Computed values

We ran r²SCAN on HfCu6Si2 in P4/mmm, No. 123 and found that its elastic shear modulus is 57 GPa and its Young modulus is 154 GPa.
We ran r²SCAN on HoPdSn in Pnma, No. 62 and found that its elastic shear modulus is 41 GPa and its Young modulus is 108 GPa.